DFT results

Compound & Space group & System & Theory & DOS within ~0.2 eV of E$_F$ [states/eV per atom] \\
\hline
W$_2$MoSi$_6$(110) surface & No. 12 & 8.5 Å slab & WC+SOC & 0.386 \\
Ni$_2$HgSi(110) surface & No. 123 & 8.1 Å slab & DFT-PBE & 0.430 \\